- wurtzite GaN (P63mc, No. 186), F_i-Mn_Ga pair, charge +2, spin 1/2, about Cs symmetry, nucleus: Mn with 4 N at 1.56 to 1.90 Å, part of the defect and with the most spin: HSE (remark: transition-metal guests' couplings missed their lab check; may be spin-contaminated; the orbital term is left out, and may be large) ⁵⁵Mn isotropic hyperfine coupling constant -47.1 MHz, ⁵⁵Mn anisotropic hyperfine coupling b (A∥ = a + 2b) -93.1 MHz